DFT results

Zr-Ti-Co compound ZrTi5Co4 in P4/mmm by r²SCAN -> mean interband ε2 from 800 to 2500 nm 33